| Crystal | Symmetry | Case | Theory | Remark | Result |
|---|---|---|---|---|---|
| ordered PbHf₀.₂Ti₀.₈O₃ | Cm, #8 | - | r2SCAN+U | - | average volume per atom 13.2 A^3/atom |
| K₃I₂Br | P-3m1, #164 | - | the study of doping limits (r2SCAN+rVV10, against HSE06's band edges) | - | n-type dopability limit below the conduction-band minimum (CBM) -0.46 eV |
| BiAsSe | Pnma, #62 | - | r2SCAN+rVV10 | - | computed bandgap energy 0.00 eV |
| orthorhombic NbSrO₃ | - | - | r2SCAN+rVV10 | - | net magnetization 0.00 μB/atom |
| CdAg₂GeS₄ | Pmn2₁, #31 | pair: Ag Cd | a learned potential, in random cells that it relaxed and DFT didn't | - | ordering energy from a machine-learning potential, with cells relaxed by the potential rather than by DFT 16 meV atom⁻¹ |
| CaGa₂S₄ (calcium thiogallate) | P2₁/c, #14 | - | HSE06 hybrid DFT | - | formation enthalpy -1.26 eV/atom |
| ZrSi₂O₆ | C2/c, #15 | lithium interstitial | r2SCAN, against HSE06's band edges | - | EC − ED 1.63 eV; deepest defect transition level, from the nearer of the VBM and CBM 1.63 eV |
| LaYO2(O2) | Cm | (010) surface | r2SCAN meta-GGA | with the H2O split | H₂O adsorption energy -1.84 eV |